crystal & space group & theory & reflectance at 450 nm [%] & reflectance at 550 nm [%] & reflectance at 633 nm [%] & reflectance at 650 nm [%] \\
\hline
ordered Hf$_{0.5}$Ti$_{0.5}$Fe & P4/mmm, tetragonal & r²SCAN & 58 & 56 & 57 & 56 \\
NbW2Mo8 & C2/m & r²SCAN & 59 & 58 & 61 & 61 \\
Sc$_{2}$ZnAl$_{3}$ & Pmm2, orthorhombic & r²SCAN & 45 & 50 & 53 & 54 \\
CaMg$_{2}$Cu & P4/nmm, tetragonal & r²SCAN & 77 & 83 & 81 & 81 \\
ZrNiRh2 & P4/mmm & r²SCAN & 60 & 56 & 49 & 48 \\
Y$_{2}$Pt$_{3}$CuSn$_{4}$ & P$\bar{4}$m2, tetragonal & r²SCAN & 44 & 46 & 47 & 47 \\
HfCoGa$_{5}$ & P4/mmm, tetragonal & r²SCAN & 50 & 47 & 53 & 54 \\
quadruple perovskite CeCu3Mn4O12 & - & r2SCAN+U & 27 & 25 & 23 & 23 \\